At the r2SCAN+D3(BJ) level, a nanosheet of AsP5 (space group No. 8) (3 layers thick) shows a cleavage energy of 0.45 J/m².